Calculations on the wet-etch step in which aqueous H2O2 breaks the Zr-O bond of the ZrO2 cluster model Zr(OH)3-OZr(OH)3 while keeping its own O-O bond (3 further explicit waters, etchant at 1 mol/L, a path on which the metal first binds the new group) with LC-ωPBE-D3(BJ)/SMD//B3LYP-D4 (remark: this method missed its lab check; includes the metal's uptake of water; the metal may hold too few waters; forms with a further bridge, which can be much lower, were left out) yield a ΔG of INT3 vs. separated reactants (bond intact, new ligand other than H2O on the metal, 25 °C) of -93.1 kJ/mol, a ΔG‡ of TS4 (Zr–O bond scission) measured from the separated reactants at 25 °C of -32.0 kJ/mol and a Gibbs energy ΔG of the post-reactive complex relative to the reactants at infinite separation (25 °C) of -67.0 kJ/mol. With HSE06 on r2SCAN geometries, we obtain for the nearest metal to an H on metal at an O vacancy holding two H (charge +2) in amorphous InGaZnO4 with a low mass density of 4.75 g cm⁻³ (remark: such values missed their lab check; a learned potential made the glass) a ⁷¹Ga nuclear quadrupole coupling constant C_Q (mean absolute value, 6 sites with Ga in that position) of 18.4 MHz, a ⁷¹Ga QCC magnitude (C_Q), min. of 6 sites where the metal is Ga of 11.1 MHz, a maximum absolute ⁷¹Ga quadrupolar coupling constant C_Q among 6 sites where that atom is Ga of 33.1 MHz and a 1σ width of the distribution of ⁷¹Ga quadrupolar coupling magnitudes C_Q over 6 sites where that atom is gallium of 8.1 MHz. With B3LYP-D4/C-PCM with 12 explicit outer waters, we obtain for [SiO(OH)3]⁻ dissolved in water (tetrahedral, singlet) a mean bond length ⟨Si–O_oxo⟩ of 1.595 Å, an average Si–OH bond length of 1.655 Å, a mean count of donated hydrogen bonds to outer-sphere water of 3 and an average number of H-bonds accepted from outer-shell waters of 6. Calculations on the reaction Mo(CO)6 → Mo(CO)5* + CO at a full inhibitor layer of bis(dimethylamino)dimethylsilane (bound by SiMe2(NMe2)2 + H* → SiC4H12N* + C2H7N; 1.8 per nm²), less one molecule per cell, on a-Al2O3 (7.2 OH/nm²) (1.11 nm² cell) with optB88-vdW//r2SCAN+rVV10 (remark: not checked against measurements; one patch of a glass that a learned potential made; the slab has a lower form) yield a reaction energy with the products still adsorbed, referenced to the separated reactants of -0.50 eV and an overall reaction energy, separated reactants to separated products of -0.22 eV. Calculations on the reaction Si(OH)(OtBu)3 → Si(OtBu)3* + OH* (Si(OH)(OtBu)3 = tris(tert-butoxy)(hydroxy)silane) on bare (110) face of molybdenum (1.12 nm² cell) with r2SCAN+rVV10 (remark: not checked against measurements) yield a ΔE, separated reactants → adsorbed products, annealed surface of -2.72 eV. Calculations on the etch step *RuCl + *Cl → RuCl2(g) (the Ru is an adatom, and takes Cl from the terrace) on Ru(0001) with 6.0×10¹⁴ cm⁻² Cl adsorbed on the terrace (1.01 nm² cell) with r2SCAN+rVV10 (remark: not checked against measurements) yield a surface reaction energy before product desorption of 0.08 eV and a reaction energy to the adsorbed product in its most stable configuration found of -0.54 eV. With TASK on r2SCAN geometries, we obtain for silicon (space group Fd-3m) substitutionally doped with indium to 7.7×10²⁰ atoms/cm³ (1.56 atomic percent) (periodic array of neutral dopants, at the undoped r2SCAN lattice, no spin-orbit coupling) (remark: not checked against measurements) an E_V − E_F (undoped host with the same number of holes in jellium) of 0.290 eV. With rev-vdW-DF2, we obtain for substitutional B at the Mo site 5.0 Å below the Si-terminated (112) surface of tetragonal MoSi2 (B relaxes off the site) (remark: this method missed its lab check on pure metals; metastable, as the impurity lies lower away from the site) a substitutional incorporation energy (B source: gaseous BH3 minus 3/2 H2, Mo sink: crystalline Mo) of 3.96 eV. Calculations on the gas-phase dissociation Cu(O2CH)2 → Cu(O2CH) + O2CH with r2SCAN-D4//ωB97X-D3(BJ) (remark: not checked against measurements) yield a bond cleavage energy at 0 K of 3.79 eV. Calculations on an In atom (bonded to 5 O; 2.03 Å from the defect) at an O vacancy (charge +2; the missing O was bonded to 1 In, 1 Ga and 2 Zn; nearest metals Zn at 1.9 Å, Ga at 2.0 Å, In at 2.0 Å, Zn at 2.7 Å and Zn at 3.7 Å) in a-InGaZnO (In:Ga:Zn = 2:1:1) with LAK on r2SCAN geometries (remark: such values missed their lab check, which had only other elements; a learned potential made the glass; includes a lasting rearrangement of the glass) yield an indium-115 quadrupolar coupling C_Q of 221 MHz. Calculations on adsorbed Cl atom on the bare (111) surface of silver (coverage 0.87 per nm²) with rev-vdW-DF2 yield a shortest Cl(adsorbate)-Ag(surface) bond length of 2.64 Å. With HSE06, we obtain for an In_Y center in C-type yttrium oxide (on the 8a site with 6 O neighbours at a mean 2.28 Å, with the pure elements as reservoirs) (remark: a hybrid suits this metal reservoir poorly; not checked against measurements) a defect formation energy E^f for a mid-gap Fermi level of 5.55 eV, a stable charge state q at midgap E_F of 0.00 e, an E_f(q = 0, E_F = E_VBM) of 5.55 eV and an E_f(q = -2, E_F = E_VBM) of 15.12 eV. With HISS, we obtain for interstitial H in non-crystalline In-Ga oxide of metal ratio In:Ga = 1:2 (remark: a learned potential made the glass; not checked against measurements) a site-to-site spread (1σ) in the (+1/-1) defect level with only the hydride included in charge state -1 of 0.22 eV. Calculations on the gas-phase reaction Zr(NEtMe)4 → Zr(NEtMe)3 + NEtMe with PBE0-D3(BJ) yield an initial-state Zr-N bond length for the ligand that is lost of 2.067 Å, a total Wiberg-Mayer bond index to the leaving ligand of 0.92, a compliance-based force constant of the bond that breaks of 260 N/m, a q_Bader(leaving ligand) in the reactant of -0.60 e and a vertical bond dissociation energy, electronic energy only of 397 kJ/mol. Calculations on the gas-phase reaction AlH3(NMe3) → AlH2(NMe3) + H with PBE0-D3(BJ) (remark: not checked against measurements) yield a reaction enthalpy for bond cleavage at 298 K of 349.4 kJ/mol and a ΔS of reaction at T = 298 K and p = 1 bar of 126 J/(mol K). With HSE06, we obtain for tetragonal (P42/nmc) HfO2 with Nb on 12.5% of the cation sites and N on 6.25% of the anion sites (stress-free, one quasi-random Hf28Nb4O60N4 cell) (remark: not checked against measurements; the tetragonal cell is distorted, and is tetragonal only on average) a computed energy gap (counting any defect levels) of 4.48 eV. Calculations on CsCl-type LuHg [Pm-3m] with r2SCAN yield a cell parameter a of 3.618 Å. Experimentally, it has a = 3.607 Å (CsCl type, 298 K). With rev-vdW-DF2//r2SCAN+rVV10, we obtain for atomic O adsorbed on α-cristobalite SiO2(101) with 4.9 Si-H per nm² (coverage 0.61 per nm²) (remark: not checked against measurements; at best metastable, as a reacted form is lower in r2SCAN+rVV10; a bond of the surface opens) an adsorption energy E_ads (negative = exothermic) of -1.66 eV and an E(adsorbate/surface) − E(surface) − ½E(O2) of 1.42 eV. With r2SCAN on HSE06 geometries, we obtain for interstitial N in 3C-SiC [F-43m] (3C polytype, charge +2, spin 1/2, about C2v symmetry, nucleus: Si with 4 C at 1.84 to 1.89 Å, 2.65 Å from the atom with the most spin, mean of 2 alike) (remark: the isotropic part lacks core polarization) a ²⁹Si isotropic hyperfine coupling constant of -53.9 MHz and an anisotropic ²⁹Si hyperfine constant b (A∥ = a + 2b) of -13.8 MHz. With PBE0-D3(BJ)//ωB97X-D3(BJ), we obtain for the gas-phase ion-pair formation e⁻ + HfCl3(dmp) → HfCl3⁻ + dmp⁺ (rearranged) + e⁻ (dmp: 3-dimethylaminopropyl) (remark: not checked against measurements) an E_th (thermochemical, 0 K) of 7.86 eV. Calculations on gaseous PCl2(SH) (name: dichloro(sulfanyl)phosphine) with ωB97M-V//ωB97X-D3(BJ) yield a P 3p character of the added electron's orbital in the geometry-optimised anion of 68 %, a S 3p character of the added electron's orbital in the geometry-optimised anion of 18 %, a Cl 3p character of the added electron's orbital in the geometry-optimised anion of 12 % and an RMS radius of the excess-electron orbital in the relaxed anion of 1.9 Å. With HSE06 on r2SCAN geometries, we obtain for an O atom (neighbours Zn at 1.88 Å (which has 4 O), Zn at 1.90 Å (4 O), In at 2.04 Å (3 O); 3.71 Å from the defect) at an O vacancy (charge +1; the missing O was bonded to 1 In and 2 Zn; nearest metals In at 1.7 Å, Zn at 2.1 Å, Zn at 2.7 Å, In at 3.6 Å and In at 3.6 Å) in amorphous In-Zn oxide (In:Zn = 5:1) (remark: a learned potential made the glass; this form is never the stable one in HSE06) a local s spin magnetization inside the PAW sphere of 0.003 electrons and a p-orbital spin population in the atom's PAW sphere of 0.051 electrons. With RPBE//rev-vdW-DF2, we obtain for surface decomposition of CH3NH2* to CH3NH* + H* on the Al termination of RuAl(100) a TS energy vs. gas-phase reactant of 0.49 eV. With rev-vdW-DF2//r2SCAN+rVV10, we obtain for the reaction Si3H8(g) → SiH(SiH3)2* + H* (dissociative adsorption) at the two atoms of one dimer (bare Si and bare Si) on clean Si(001)-(2×1) (2.36 nm² cell) (remark: r2SCAN+rVV10 missed its lab check on barriers) an energy barrier measured from the adsorbed state of 0.35 eV, a relative energy of the transition state (zero = separated reactants) of -0.43 eV, a reverse activation energy of 2.07 eV and an E_a,overall (largest energy increase from any state to a later one) of 0.35 eV.